First-principles data

With r2SCAN, we obtain for a substitutional Mg impurity at the Ga site in GaInZnO4 (R3m) (ordered structure, -1 charge state) a Mg displacement from the ideal lattice site of 0.02 Å.